At the PBEsol level, BeO (beryllia) (P4_2/mnm) (-1% strain applied along the [100] axis) shows a conduction-band effective mass of 0.58 mₑ.